Simulation summary

formula  case  method  remark  lower bound on the base-10 logarithm of the uptake rate on W(110) relative to SiO<sub>2</sub> at 250 °C  lower bound on the base-10 logarithm of the uptake rate on W(110) relative to SiO<sub>2</sub> at 350 °C  upper limit of the common logarithm of the uptake rate on W(110) divided by that on SiO<sub>2</sub>, 250 °C  upper limit of the common logarithm of the uptake rate on W(110) divided by that on SiO<sub>2</sub>, 350 °C
bare W(110) versus amorphous SiO2 with 4.1 OH per nm²  initial uptake of tricarbonyl(trimethylenemethane)ruthenium with no inhibitor, precursor at 10 Pa  transition-state theory on optB88-vdW//r²SCAN+rVV10 (no better than guessing on published processes)  r2SCAN+rVV10 missed its lab check on sticking probabilities; first steps on ideal surfaces, not a film's selectivity; one patch of a glass that a learned potential made; the limits are for a further step that takes 1 s or no time; the reference surface relaxed to a lower form; the slab has a lower form; this approach missed its lab check on selectivity; uptake on W(110) may be too high  4.7  4.8  6.9  8.7